Relaxed structures from a DFT study of an O vacancy near the interface of amorphous La2O3 on amorphous SiO2

They can include metastable forms and reference structures, such as a clean host or a free molecule. Learned potentials proposed many of the starting structures, and made any amorphous part.

A periodic cell (La36O123Si35, charge -2), relaxed in r2SCAN:
194
Lattice="11 0 0 0 11 0 0 0 26.0342" pbc="T T T"
O 4.72 5.799 0.034
Si 1.409 3.997 0.117
La 4.991 10.511 0.099
O 5.749 8.18 0.234
O 1.011 8.333 0.407
La 1.401 0.956 0.491
O 7.53 10.685 0.469
O 10.05 0.435 0.722
La 8.797 3.102 0.775
O 2.774 3.397 0.836
O 0.171 3.438 0.99
La 10.382 6.544 0.969
O 3.089 10.601 1.087
La 2.897 7.117 1.436
O 6.137 3.294 1.47
O 8.802 5.001 2.197
O 5.482 10.679 2.396
O 9.485 8.283 2.464
La 7.239 9.024 2.554
La 6.442 5.385 2.724
O 0.935 6.313 2.675
O 8.612 2.042 2.771
O 1.301 1.013 2.895
O 4.075 5.68 2.912
La 10.107 0.035 3.222
O 3.229 8.427 3.28
La 6.355 1.671 3.375
La 2.627 3.844 3.376
La 3.174 10.712 3.528
O 6.435 7.449 4.022
O 4.031 2.207 4.079
La 9.45 3.845 4.36
O 6.837 4.025 4.425
La 10.884 7.524 4.36
O 8.049 10.106 4.476
O 0.423 9.807 4.727
O 0.859 3.733 4.925
O 10.073 1.57 4.981
La 4.043 7.135 4.967
O 3.565 4.851 5.57
O 9.506 5.888 5.558
O 6.477 1.481 5.673
La 1.201 1.462 5.835
O 1.756 7.286 5.924
O 2.982 10.72 5.982
La 5.301 3.406 6.175
La 7.576 8.356 6.154
La 8.512 0.813 6.474
La 1.536 5.095 6.808
O 5.275 8.061 6.853
La 1.119 9.315 7.022
O 9.72 8.358 7.238
O 8.81 3.097 7.437
O 10.761 0.393 7.631
O 7.366 10.126 7.647
O 1.613 2.789 7.692
La 4.784 10.345 7.704
La 8.822 5.6 7.877
O 6.26 4.795 8.037
O 5.006 1.877 8.232
O 10.921 5.2 8.561
O 2.72 9.603 8.583
O 2.929 5.325 8.831
La 4.91 6.709 9.02
La 10.603 2.672 9.065
La 7.056 2.802 9.142
La 9.356 9.695 9.203
La 3.232 2.872 9.373
O 5.084 9.035 9.787
O 8.882 1.245 9.904
O 8.603 4.302 10.08
La 1.15 5.954 10.47
O 0.217 8.79 10.509
O 1.151 3.589 10.696
O 2.605 1.122 10.842
La 2.705 9.657 10.833
O 5.938 6.435 11.185
O 3.046 7.184 11.198
O 6.494 2.369 11.486
O 4.119 3.736 11.546
O 8.481 9.895 11.46
La 6.403 8.757 11.588
La 8.014 5.356 11.96
La 8.54 1.152 12.147
Si 5.38 3.118 12.388
O 4.821 10.425 12.403
La 2.006 2.483 12.529
O 10.671 6.204 12.637
La 10.21 8.705 12.609
La 4.223 6.031 12.799
O 10.988 1.416 12.995
O 1.489 9.625 13.093
O 8.825 3.384 13.219
O 5.992 4.364 13.198
O 4.628 1.989 13.346
O 1.895 4.923 13.274
O 8.148 7.553 13.388
Si 4.706 0.38 13.662
Si 0.535 5.57 13.853
O 5.632 7.673 13.908
O 9.448 10.675 14.022
O 3.279 0.174 14.431
Si 10.556 0.76 14.426
Si 1.999 10.164 14.501
O 6.008 0.221 14.649
Si 7.081 7.69 14.6
Si 9.4 3.482 14.706
O 10.654 4.532 14.756
O 0.93 6.811 14.907
O 0.833 0.078 15.214
O 9.93 2.039 15.271
O 2.486 8.886 15.406
O 3.481 6.322 15.464
O 7.309 9.06 15.472
O 8.202 4.001 15.708
O 7.362 6.518 15.708
Si 2.189 7.346 15.75
Si 6.682 10.464 15.909
O 5.577 4.707 16.224
Si 7.185 5.07 16.359
O 7.817 0.417 16.575
Si 4.19 5.4 16.645
O 5.533 10.25 17.04
O 3.076 4.299 17.073
O 2.031 7.309 17.373
O 0.897 2.936 17.8
Si 8.27 1.118 17.943
O 4.441 6.416 17.889
O 7.537 5.105 17.964
O 9.869 1.336 18.06
O 7.507 2.526 18.2
Si 2.308 3.546 18.275
Si 3.279 7.435 18.411
O 3.85 8.921 18.519
Si 5.14 9.877 18.548
O 3.269 2.338 18.744
Si 10.68 2.529 18.788
Si 8.049 3.891 18.9
O 9.67 3.787 18.988
O 7.89 0.215 19.206
O 6.394 9.132 19.304
O 4.715 0.219 19.357
O 1.894 4.543 19.499
Si 3.643 1.281 19.905
O 2.797 6.975 19.859
Si 7.529 9.973 20.122
O 0.252 2.083 20.244
O 2.32 0.493 20.425
O 7.481 4.035 20.409
Si 2.493 5.576 20.589
O 8.905 9.232 20.564
O 4.298 2.182 21.093
O 3.879 4.883 21.058
Si 0.98 1 21.218
O 0.285 8.271 21.355
O 6.748 10.557 21.409
O 10.896 10.832 21.498
Si 10.136 9.397 21.669
O 1.514 5.99 21.822
Si 4.345 3.588 21.895
Si 7.396 3.811 22.004
Si 1.355 7.544 22.341
O 2.882 8.155 22.294
O 7.956 2.345 22.446
O 5.827 3.86 22.445
O 1.536 1.682 22.572
O 8.149 4.978 22.795
Si 6.34 10.22 22.909
O 4.825 9.71 23.127
O 3.385 3.499 23.189
Si 3.918 8.409 23.499
O 7.378 9.138 23.487
O 9.089 7.178 23.705
Si 8.983 8.784 23.653
O 6.363 0.606 23.752
Si 2.401 2.317 23.793
O 4.939 7.209 23.828
Si 7.595 1.694 23.904
O 0.868 7.826 23.852
Si 8.42 5.773 24.189
O 8.866 0.867 24.478
O 3.376 1.46 24.743
O 1.317 3.088 24.735
O 1.072 10.425 24.704
O 7.103 2.805 24.924
O 7.017 6.134 24.949
O 3.109 8.718 24.878
Si 1.407 8.918 25.011
O 9.39 9.356 25.117
O 9.338 5.04 25.248
Si 5.624 6.89 25.302
La 4.898 3.517 25.69
Si 8.951 10.806 25.772
O 1.47 5.57 25.974

A periodic cell (La36O123Si35, charge +2), relaxed in r2SCAN:
194
Lattice="11 0 0 0 11 0 0 0 26.0342" pbc="T T T"
Si 1.361 3.917 0.053
La 4.793 10.658 0.086
O 4.803 6.116 0.188
La 1.222 0.843 0.424
O 0.851 8.196 0.376
O 7.292 10.753 0.474
O 9.871 0.342 0.777
La 8.683 2.948 0.829
O 2.763 3.46 0.804
O 0.12 3.254 0.858
La 10.249 6.406 0.958
O 2.927 10.446 1.053
La 2.719 6.991 1.443
O 6.085 3.284 1.531
O 8.75 4.924 2.213
O 5.31 10.569 2.392
O 0.841 6.053 2.615
O 9.451 8.215 2.573
La 7.251 9.042 2.589
O 1.205 0.915 2.815
O 8.546 1.983 2.861
La 6.442 5.333 2.869
O 4.063 5.691 2.931
La 10.046 0.044 3.311
La 2.672 3.788 3.364
O 2.681 8.266 3.382
La 6.275 1.54 3.505
La 3.025 10.622 3.496
O 3.969 2.092 4.025
O 6.351 7.495 4.03
La 9.597 3.879 4.291
La 0.152 7.547 4.26
O 7.872 10.255 4.4
O 6.917 4.006 4.575
O 0.959 3.61 4.929
O 0.353 9.832 4.877
La 3.973 7.134 4.983
O 10.077 1.62 5.054
O 3.564 4.88 5.599
O 9.966 5.787 5.636
O 6.259 1.412 5.807
La 1.176 1.474 5.911
O 2.987 10.655 5.964
O 1.79 7.321 6.09
La 7.372 8.514 6.171
La 5.323 3.507 6.288
La 8.434 0.994 6.525
La 1.434 5.09 6.815
O 5.211 8.153 6.873
La 1.315 9.401 7.085
O 8.725 3.099 7.571
O 10.592 0.139 7.679
O 7.348 10.284 7.677
La 4.826 10.579 7.7
O 1.459 2.77 7.792
La 8.789 5.594 7.816
O 8.86 7.919 7.842
O 6.271 4.939 8.062
O 4.991 2.025 8.331
O 10.91 5.245 8.64
O 2.744 10.068 8.677
O 2.9 5.378 8.851
La 4.816 6.788 9.064
La 9.335 9.81 9.203
La 10.535 2.845 9.278
La 7.005 2.929 9.303
La 3.141 2.923 9.457
O 5.129 9.143 9.785
O 8.84 1.339 10.045
O 8.588 4.49 10.133
La 1.178 6.093 10.478
O 0.154 8.598 10.523
O 1.137 3.692 10.793
La 2.829 9.839 10.905
O 2.617 1.239 11.012
O 6.141 6.576 11.094
O 3.201 7.283 11.105
O 8.508 9.82 11.436
O 6.522 2.434 11.608
O 4.162 3.83 11.562
La 6.362 8.866 11.654
La 8.036 5.348 12.129
La 8.496 1.127 12.266
O 4.853 10.569 12.417
Si 5.382 3.203 12.453
La 1.982 2.616 12.661
O 10.668 6.265 12.66
La 10.296 8.755 12.678
La 4.252 6.122 12.787
O 10.992 1.451 13.012
O 1.576 9.691 13.11
O 8.866 3.368 13.227
O 6.007 4.474 13.226
O 1.972 5.103 13.219
O 8.188 7.579 13.323
O 4.615 2.108 13.43
Si 4.756 0.495 13.709
Si 0.585 5.643 13.846
O 5.681 7.732 13.868
O 9.514 10.677 14.057
O 3.375 0.199 14.513
Si 10.605 0.787 14.453
Si 2.072 10.217 14.538
O 6.143 0.339 14.592
Si 7.139 7.737 14.555
Si 9.479 3.496 14.704
O 10.795 4.474 14.673
O 0.945 6.852 14.936
O 0.902 0.144 15.225
O 9.944 2.047 15.307
O 3.541 6.405 15.431
O 2.499 8.928 15.443
O 7.399 9.128 15.356
O 8.305 4.116 15.658
O 7.422 6.593 15.675
Si 2.223 7.383 15.768
Si 6.741 10.493 15.848
O 5.657 4.769 16.17
Si 7.256 5.143 16.329
Si 4.256 5.439 16.58
O 7.864 0.329 16.666
O 5.491 10.195 16.844
O 3.127 4.322 16.913
O 2.081 7.31 17.391
O 1.04 2.848 17.701
Si 8.361 1.14 17.948
O 7.622 5.162 17.93
O 4.489 6.394 17.875
O 7.64 2.577 18.039
O 9.973 1.292 18.088
Si 2.41 3.572 18.143
Si 3.344 7.417 18.414
Si 5.177 9.887 18.381
O 3.92 8.907 18.521
O 3.455 2.461 18.662
Si 10.803 2.545 18.694
O 9.818 3.827 18.803
Si 8.193 3.914 18.779
O 6.519 9.225 19.082
O 4.824 0.264 19.161
O 7.968 0.393 19.332
O 1.94 4.588 19.334
Si 3.795 1.337 19.757
O 2.882 6.961 19.877
Si 7.449 10.097 20.067
O 2.438 0.561 20.236
O 0.371 2.196 20.2
O 7.692 3.918 20.312
Si 2.487 5.536 20.517
O 8.851 9.343 20.621
O 4.421 2.131 21.028
Si 1.17 1.107 21.079
O 3.779 4.781 21.108
Si 10.346 9.497 21.074
O 0.069 10.862 21.244
O 0.175 8.197 21.303
O 6.52 10.493 21.308
O 1.426 5.939 21.704
Si 4.44 3.523 21.856
Si 7.506 3.685 21.882
O 5.941 3.904 22.245
Si 1.268 7.436 22.317
O 2.736 8.148 22.267
O 7.919 2.199 22.418
O 1.696 1.6 22.512
O 8.373 4.77 22.704
Si 6.184 10.206 22.834
O 3.621 3.315 23.247
O 4.708 9.645 23.165
O 7.339 9.181 23.294
Si 3.778 8.35 23.475
O 6.239 0.565 23.69
O 4.796 7.11 23.707
Si 2.51 2.223 23.794
O 0.719 7.685 23.798
Si 7.508 1.603 23.883
O 8.628 7.027 23.999
Si 8.253 5.436 24.165
O 8.751 0.736 24.482
Si 7.931 8.359 24.538
O 6.639 5.459 24.576
O 1.391 3.021 24.656
O 0.883 10.272 24.668
O 3.352 1.308 24.822
O 7.01 2.687 24.929
O 2.976 8.586 24.869
Si 5.662 6.676 25.016
Si 1.248 8.772 24.979
O 9.123 4.858 25.34
O 9.018 9.198 25.36
O 6.618 7.955 25.488
La 4.923 3.629 25.765
Si 8.75 10.766 25.829
O 1.321 5.494 25.902

A periodic cell (La36O123Si35, charge +2), relaxed in r2SCAN:
194
Lattice="11 0 0 0 11 0 0 0 26.0342" pbc="T T T"
Si 1.427 3.94 0.118
O 4.777 5.777 0.113
O 5.796 8.166 0.259
O 1.019 8.271 0.401
La 1.441 0.88 0.465
O 7.566 10.675 0.461
O 10.077 0.415 0.734
La 8.835 3.026 0.679
O 2.807 3.371 0.837
La 10.425 6.474 0.84
O 0.193 3.42 1.036
O 3.151 10.509 1.095
La 2.91 7.094 1.368
O 6.089 3.245 1.524
O 8.827 5.025 2.111
La 7.333 9.009 2.416
O 5.531 10.631 2.402
O 0.988 6.152 2.575
O 9.63 8.408 2.582
La 6.5 5.324 2.675
O 8.675 2.032 2.755
O 4.165 5.775 2.947
O 1.363 0.863 2.976
La 10.114 0.028 3.214
La 2.8 3.884 3.275
La 6.441 1.615 3.38
O 2.819 8.357 3.402
La 3.301 10.65 3.422
O 6.496 7.481 3.974
O 4.042 2.195 4.146
La 9.727 3.944 4.1
La 0.27 7.597 4.194
O 8.021 10.295 4.372
O 6.962 3.961 4.459
O 1.054 3.723 4.794
La 4.126 7.167 4.939
O 10.186 1.689 4.972
O 0.343 9.838 5.081
La 1.349 1.541 5.623
O 3.642 4.967 5.636
O 10.035 5.812 5.588
O 6.284 1.286 5.815
La 7.584 8.468 6.004
La 5.364 3.485 6.144
O 1.869 7.408 6.121
O 3.068 10.717 6.088
La 8.55 0.967 6.374
La 1.466 5.129 6.726
O 5.458 8.148 6.783
La 1.418 9.449 7.048
La 5.104 10.745 7.389
O 1.603 2.769 7.614
O 8.76 3.044 7.574
O 7.468 10.299 7.622
O 10.699 0.228 7.814
La 8.854 5.586 7.772
O 8.971 7.91 7.836
O 6.21 4.934 8.014
O 5.044 1.998 8.266
O 10.939 5.16 8.575
O 3.444 9.148 8.744
O 2.914 5.367 8.858
La 4.788 6.738 8.882
La 10.655 2.608 9.053
La 7.059 2.954 9.246
La 9.339 9.83 9.184
La 3.193 2.915 9.337
O 4.664 9.34 9.566
O 8.897 1.343 10.059
O 8.462 4.626 10.111
La 1.153 5.952 10.456
O 0.227 8.814 10.557
O 1.131 3.613 10.671
O 2.444 1.11 10.752
O 6.038 6.7 11.018
La 2.524 9.751 11
O 3.085 7.285 11.211
O 8.357 9.771 11.393
O 6.458 2.369 11.532
O 4.075 3.753 11.509
La 6.256 8.826 11.742
La 7.977 5.361 12.124
La 8.474 1.147 12.238
Si 5.318 3.137 12.379
O 4.655 10.466 12.414
La 1.931 2.532 12.52
O 10.553 6.261 12.623
La 10.176 8.753 12.697
La 4.135 6.067 12.807
O 10.989 1.398 13.03
O 5.93 4.431 13.126
O 1.823 5.023 13.128
O 8.794 3.365 13.207
O 1.443 9.661 13.152
O 4.546 2.03 13.344
O 8.043 7.649 13.328
Si 4.629 0.424 13.699
Si 0.475 5.618 13.808
O 5.577 7.715 13.865
O 9.437 10.663 14.012
O 3.222 0.213 14.488
Si 10.538 0.755 14.467
O 5.987 0.222 14.587
Si 7.021 7.728 14.607
Si 1.968 10.174 14.585
Si 9.379 3.481 14.705
O 10.658 4.506 14.672
O 0.891 6.838 14.859
O 0.775 0.053 15.281
O 9.877 2.033 15.266
O 3.429 6.285 15.416
O 2.477 8.865 15.404
O 7.25 9.092 15.453
O 7.332 6.514 15.632
O 8.183 4.044 15.657
Si 2.155 7.324 15.752
Si 6.626 10.501 15.915
O 5.554 4.716 16.168
Si 7.152 5.082 16.351
O 7.767 0.438 16.572
Si 4.152 5.369 16.623
O 3.05 4.26 17.032
O 5.447 10.284 16.994
O 2.001 7.271 17.362
O 0.873 2.915 17.795
O 4.412 6.399 17.843
O 7.52 5.12 17.938
Si 8.232 1.132 17.956
O 9.832 1.34 18.051
O 7.476 2.55 18.177
Si 2.292 3.518 18.261
Si 3.26 7.413 18.402
O 3.826 8.901 18.476
Si 5.104 9.872 18.519
O 3.263 2.322 18.732
Si 10.654 2.524 18.792
Si 8.028 3.904 18.891
O 9.646 3.789 18.98
O 7.849 0.237 19.223
O 6.396 9.128 19.207
O 4.692 0.194 19.355
O 1.895 4.532 19.472
Si 3.619 1.261 19.896
O 2.807 6.952 19.856
Si 7.511 9.943 20.08
O 0.223 2.077 20.251
O 2.29 0.478 20.407
O 7.449 4.046 20.397
O 8.898 9.22 20.53
Si 2.484 5.549 20.578
O 4.269 2.149 21.101
O 3.853 4.849 21.083
Si 0.958 0.983 21.207
O 0.306 8.265 21.337
O 6.696 10.447 21.385
O 10.873 10.819 21.506
Si 10.133 9.371 21.627
O 1.503 5.968 21.81
Si 4.328 3.552 21.9
Si 7.373 3.808 21.987
Si 1.365 7.52 22.317
O 2.909 8.105 22.317
O 7.959 2.35 22.443
O 5.812 3.821 22.463
O 1.534 1.636 22.578
O 8.113 4.982 22.792
Si 6.359 10.148 22.901
O 3.396 3.447 23.23
O 4.852 9.654 23.232
Si 3.94 8.332 23.522
O 7.403 9.08 23.496
Si 9.014 8.744 23.636
O 6.413 0.545 23.736
Si 2.406 2.253 23.791
O 9.134 7.141 23.8
O 0.87 7.805 23.838
Si 7.606 1.672 23.878
O 4.968 7.139 23.874
Si 8.435 5.727 24.189
O 8.9 0.908 24.506
O 1.118 10.385 24.747
O 3.384 1.399 24.765
O 1.319 2.99 24.777
O 7.085 2.748 24.936
O 3.121 8.629 24.91
O 7.065 6.08 25.027
Si 1.424 8.861 24.997
O 9.427 9.36 25.095
O 9.367 4.943 25.215
Si 5.673 6.856 25.338
La 4.918 3.505 25.622
Si 8.99 10.799 25.749
O 1.498 5.514 25.935
La 5.031 10.492 26.031

A periodic cell (La36O123Si35, charge +1, net moment 1 μB), relaxed in r2SCAN:
194
Lattice="11 0 0 0 11 0 0 0 26.0342" pbc="T T T"
La 4.796 10.657 0.035
Si 1.365 3.907 0.058
O 4.841 6.111 0.232
La 1.235 0.845 0.418
O 0.865 8.184 0.403
O 7.297 10.794 0.485
O 9.879 0.358 0.787
La 8.681 2.934 0.801
O 2.772 3.464 0.811
O 0.127 3.258 0.88
La 10.259 6.393 0.923
O 2.956 10.483 1.059
La 2.724 6.973 1.433
O 6.077 3.274 1.517
O 8.742 4.926 2.184
O 5.327 10.555 2.392
O 0.835 6.038 2.607
O 9.457 8.216 2.571
La 7.251 9.034 2.555
O 1.22 0.912 2.849
La 6.433 5.326 2.833
O 8.554 1.991 2.855
O 4.057 5.681 2.948
La 10.049 0.039 3.302
La 2.671 3.775 3.352
O 2.681 8.262 3.373
La 6.285 1.532 3.473
La 3.055 10.618 3.481
O 3.986 2.099 4.032
O 6.349 7.492 4.01
La 0.148 7.542 4.239
La 9.601 3.881 4.253
O 7.875 10.251 4.38
O 6.921 4.011 4.557
O 0.959 3.609 4.918
O 0.326 9.82 4.892
O 10.076 1.623 5.045
La 3.972 7.125 4.973
O 3.56 4.875 5.609
O 9.961 5.78 5.624
O 6.265 1.406 5.785
La 1.177 1.468 5.887
O 2.982 10.65 5.959
O 1.787 7.317 6.085
La 7.376 8.512 6.139
La 5.325 3.495 6.259
La 8.432 0.992 6.507
La 1.429 5.085 6.802
O 5.217 8.153 6.86
La 1.307 9.394 7.077
O 8.718 3.092 7.571
O 10.587 0.141 7.684
O 7.348 10.28 7.659
La 4.827 10.569 7.688
O 1.458 2.764 7.779
La 8.787 5.59 7.8
O 8.856 7.914 7.824
O 6.267 4.938 8.052
O 4.991 2.018 8.317
O 10.905 5.238 8.63
O 2.747 10.051 8.67
O 2.896 5.377 8.849
La 4.818 6.783 9.057
La 9.325 9.805 9.189
La 10.532 2.833 9.263
La 7.001 2.933 9.295
La 3.14 2.921 9.44
O 5.134 9.137 9.776
O 8.834 1.339 10.042
O 8.581 4.495 10.129
La 1.177 6.086 10.471
O 0.145 8.586 10.507
O 1.135 3.683 10.779
La 2.838 9.836 10.898
O 2.618 1.235 10.995
O 6.141 6.573 11.085
O 3.2 7.28 11.104
O 8.505 9.817 11.424
O 4.157 3.827 11.549
O 6.514 2.429 11.598
La 6.364 8.86 11.653
La 8.034 5.35 12.129
La 8.489 1.125 12.263
Si 5.375 3.2 12.441
O 4.862 10.573 12.404
La 1.979 2.61 12.649
O 10.664 6.264 12.652
La 10.295 8.753 12.667
La 4.247 6.121 12.794
O 10.991 1.445 12.993
O 1.577 9.688 13.091
O 8.863 3.364 13.214
O 6.001 4.472 13.211
O 1.965 5.099 13.198
O 8.182 7.589 13.318
O 4.609 2.106 13.418
Si 4.764 0.492 13.703
Si 0.583 5.64 13.839
O 5.679 7.734 13.855
O 9.518 10.672 14.037
Si 10.606 0.784 14.438
O 3.379 0.189 14.494
Si 2.075 10.208 14.524
O 6.151 0.345 14.58
Si 7.134 7.747 14.556
Si 9.473 3.494 14.695
O 10.792 4.469 14.656
O 0.948 6.844 14.927
O 0.907 0.142 15.202
O 9.944 2.044 15.284
O 3.537 6.39 15.421
O 2.5 8.915 15.418
O 7.386 9.139 15.35
O 8.298 4.124 15.636
O 7.416 6.592 15.661
Si 2.225 7.373 15.769
Si 6.744 10.512 15.858
O 5.654 4.769 16.165
Si 7.252 5.145 16.328
Si 4.25 5.434 16.589
O 7.874 0.351 16.655
O 5.489 10.233 16.843
O 3.122 4.319 16.924
O 2.09 7.308 17.386
O 1.014 2.877 17.714
O 7.63 5.169 17.92
O 4.493 6.405 17.863
Si 8.342 1.142 17.974
O 7.634 2.595 18.026
O 9.951 1.309 18.107
Si 2.39 3.586 18.166
Si 3.352 7.434 18.416
Si 5.187 9.908 18.389
O 3.924 8.923 18.485
O 3.43 2.474 18.686
Si 10.795 2.544 18.732
O 9.804 3.828 18.845
Si 8.184 3.92 18.785
O 6.519 9.226 19.061
O 4.808 0.282 19.158
O 7.88 0.415 19.331
O 1.936 4.628 19.334
Si 3.773 1.337 19.775
O 2.917 6.979 19.882
Si 7.498 10.052 20.065
O 0.399 2.207 20.212
O 2.439 0.555 20.26
O 7.644 3.937 20.306
Si 2.481 5.567 20.529
O 8.868 9.336 20.558
O 4.423 2.141 21.036
Si 1.126 1.044 21.09
O 3.774 4.792 21.11
O 0.045 10.863 21.241
O 0.195 8.257 21.327
O 6.505 10.433 21.295
Si 10.177 9.523 21.553
O 1.437 5.971 21.715
Si 4.426 3.533 21.856
Si 7.485 3.707 21.879
O 5.925 3.914 22.273
Si 1.241 7.491 22.297
O 2.758 8.144 22.302
O 7.92 2.228 22.418
O 1.701 1.589 22.515
O 8.352 4.801 22.692
Si 6.19 10.178 22.82
O 4.713 9.649 23.225
O 3.607 3.329 23.254
O 7.305 9.132 23.323
Si 3.787 8.339 23.505
O 6.27 0.544 23.674
Si 2.505 2.213 23.778
O 4.823 7.111 23.757
O 0.763 7.675 23.832
Si 7.511 1.607 23.867
O 8.675 7.018 24.076
Si 8.274 5.429 24.17
O 8.765 0.781 24.505
O 6.668 5.46 24.616
Si 7.958 8.361 24.556
O 1.392 2.997 24.677
O 0.925 10.27 24.729
O 3.371 1.322 24.822
O 6.988 2.678 24.92
O 3.005 8.575 24.918
Si 1.269 8.755 24.997
Si 5.695 6.681 25.058
O 9.159 4.805 25.312
O 9.021 9.224 25.384
O 6.661 7.947 25.544
La 4.921 3.622 25.727
Si 8.755 10.792 25.832
O 1.329 5.484 25.903

A periodic cell (La36O123Si35, charge +1, net moment 1 μB), relaxed in r2SCAN:
194
Lattice="11 0 0 0 11 0 0 0 26.0342" pbc="T T T"
O 4.798 5.745 0.043
Si 1.408 3.949 0.102
La 4.94 10.484 0.081
O 5.736 8.172 0.201
O 0.98 8.253 0.391
O 7.507 10.643 0.433
La 1.385 0.9 0.501
O 10.026 0.404 0.719
La 8.773 3.058 0.746
O 2.764 3.345 0.836
La 10.393 6.448 0.936
O 0.148 3.437 0.979
O 3.04 10.48 1.098
La 2.89 7.062 1.401
O 6.143 3.239 1.502
O 8.785 5 2.142
O 5.45 10.604 2.383
O 9.546 8.286 2.503
La 7.276 8.975 2.462
O 0.967 6.123 2.603
O 8.647 2.028 2.75
La 6.459 5.31 2.766
O 1.314 0.945 2.927
O 4.111 5.712 2.911
La 10.07 0.03 3.249
La 2.71 3.813 3.343
La 6.397 1.559 3.429
O 2.817 8.321 3.38
La 3.181 10.656 3.5
O 4.086 2.177 4.043
O 6.413 7.468 4.006
La 9.634 3.893 4.207
La 0.198 7.566 4.23
O 7.939 10.263 4.327
O 6.971 3.994 4.504
O 0.975 3.631 4.882
O 0.324 9.833 4.886
O 10.073 1.635 5
La 4.029 7.126 4.966
O 3.575 4.878 5.579
O 9.996 5.789 5.597
O 6.311 1.395 5.762
La 1.191 1.471 5.811
O 2.989 10.699 5.98
O 1.816 7.331 6.061
La 7.421 8.529 6.073
La 5.333 3.454 6.189
La 8.462 0.981 6.481
La 1.441 5.093 6.769
O 5.262 8.17 6.835
La 1.308 9.401 7.064
O 8.732 3.092 7.553
O 7.37 10.274 7.643
O 10.601 0.158 7.696
O 1.482 2.763 7.73
La 4.856 10.537 7.698
La 8.797 5.592 7.761
O 8.9 7.917 7.772
O 6.269 4.938 8.034
O 4.999 2.009 8.288
O 10.906 5.221 8.597
O 2.791 9.891 8.658
O 2.896 5.378 8.838
La 4.827 6.779 9.037
La 10.55 2.793 9.194
La 9.308 9.795 9.168
La 7.003 2.945 9.256
La 3.149 2.921 9.394
O 5.18 9.103 9.777
O 8.845 1.326 10.015
O 8.567 4.502 10.122
La 1.158 6.062 10.443
O 0.144 8.576 10.511
O 1.125 3.662 10.74
O 2.586 1.199 10.922
La 2.788 9.785 10.889
O 6.116 6.548 11.101
O 3.182 7.258 11.119
O 8.477 9.791 11.406
O 4.131 3.79 11.542
O 6.492 2.396 11.563
La 6.336 8.835 11.679
La 8.015 5.331 12.117
La 8.485 1.116 12.217
Si 5.357 3.158 12.422
O 4.779 10.509 12.42
La 1.961 2.567 12.589
O 10.62 6.231 12.627
La 10.258 8.729 12.654
La 4.22 6.076 12.785
O 10.978 1.411 12.999
O 1.525 9.661 13.086
O 8.812 3.338 13.232
O 5.979 4.425 13.203
O 1.909 5.045 13.207
O 4.591 2.058 13.396
O 8.151 7.583 13.358
Si 4.691 0.447 13.704
Si 0.527 5.609 13.824
O 5.642 7.675 13.895
O 9.455 10.662 14.021
Si 10.561 0.752 14.436
O 3.291 0.195 14.491
Si 2.016 10.176 14.52
O 6.043 0.259 14.618
Si 7.097 7.703 14.592
Si 9.422 3.464 14.711
O 10.704 4.487 14.68
O 0.898 6.835 14.894
O 0.83 0.067 15.221
O 9.931 2.023 15.286
O 3.468 6.326 15.429
O 2.487 8.88 15.395
O 7.314 9.082 15.436
O 8.237 4.032 15.691
O 7.398 6.527 15.677
Si 2.175 7.343 15.742
Si 6.684 10.479 15.892
O 5.592 4.734 16.177
Si 7.197 5.084 16.344
O 7.824 0.394 16.591
Si 4.194 5.403 16.608
O 3.087 4.288 17.012
O 5.502 10.244 16.981
O 2.019 7.292 17.362
O 0.912 2.932 17.762
Si 8.297 1.114 17.941
O 7.534 5.105 17.947
O 4.434 6.408 17.861
O 9.894 1.333 18.055
O 7.522 2.515 18.177
Si 2.328 3.542 18.224
Si 3.273 7.418 18.396
O 3.836 8.911 18.495
Si 5.117 9.872 18.491
O 3.297 2.343 18.697
Si 10.697 2.547 18.758
Si 8.056 3.887 18.872
O 9.678 3.797 18.954
O 7.959 0.213 19.231
O 6.397 9.139 19.234
O 4.729 0.214 19.313
O 1.917 4.537 19.449
Si 3.662 1.284 19.853
O 2.806 6.961 19.854
Si 7.478 9.985 20.092
O 0.271 2.121 20.229
O 2.328 0.497 20.365
O 7.479 4.007 20.378
Si 2.49 5.552 20.564
O 8.845 9.206 20.617
O 4.296 2.161 21.068
O 3.847 4.856 21.093
Si 1.019 1.036 21.167
O 0.267 8.226 21.328
Si 10.212 9.416 21.45
O 6.683 10.538 21.376
O 10.908 10.842 21.404
O 1.479 5.956 21.785
Si 4.338 3.552 21.896
Si 7.383 3.769 21.963
Si 1.347 7.486 22.338
O 2.858 8.116 22.289
O 7.944 2.304 22.418
O 5.826 3.829 22.427
O 1.55 1.621 22.566
O 8.146 4.933 22.757
Si 6.282 10.216 22.875
O 4.797 9.669 23.141
O 3.413 3.415 23.217
O 7.357 9.11 23.401
Si 3.892 8.358 23.498
O 9.123 7.131 23.596
O 6.35 0.574 23.741
Si 8.862 8.679 23.742
Si 2.409 2.245 23.803
O 4.914 7.162 23.826
O 0.821 7.802 23.825
Si 7.584 1.668 23.877
Si 8.426 5.72 24.136
O 8.853 0.824 24.448
O 1.314 3.007 24.742
O 1.017 10.374 24.721
O 3.358 1.368 24.769
O 7.099 2.772 24.909
O 7.075 6.213 24.9
O 3.072 8.669 24.87
Si 1.375 8.868 25.006
O 9.363 9.316 25.11
O 9.349 5.013 25.2
Si 5.638 6.866 25.285
La 4.899 3.46 25.712
Si 8.931 10.802 25.76
O 1.502 5.52 25.922
